NaLi$_{3}$GeO$_{4}$ (I4$_{1}$/a, No. 88); r²SCAN; rms vibrational amplitude of sodium along a single axis at T = 298 K: 0.138 Å; rms vibrational amplitude of lithium along a single axis at T = 298 K: 0.111 Å; rms vibrational amplitude of germanium along a single axis at T = 298 K: 0.074 Å; rms vibrational amplitude of oxygen along a single axis at T = 298 K: 0.097 Å
CaBi$_{6}$O$_{4}$(PO$_{4}$)$_{4}$ (P-1, No. 2); r²SCAN; rms vibrational amplitude of calcium along a single axis at T = 298 K: 0.114 Å; rms vibrational amplitude of bismuth along a single axis at T = 298 K: 0.087 Å; rms vibrational amplitude of phosphorus along a single axis at T = 298 K: 0.076 Å; rms vibrational amplitude of oxygen along a single axis at T = 298 K: 0.103 Å